Within optB88-vdW//r²SCAN+rVV10, the reaction PH2(tBu) → PH(tBu)* + H* (opening one of the surface's Si-Si bonds; PH2(tBu) = (tert-butyl)phosphine) on Si(110), with one H on each top Si atom (1.25 nm² cell) (remark: r2SCAN+rVV10 missed its lab check on barriers) is found to have a barrier height measured from the adsorbed state of 1.58 eV and a transition-state energy relative to the separated reactants of 1.16 eV.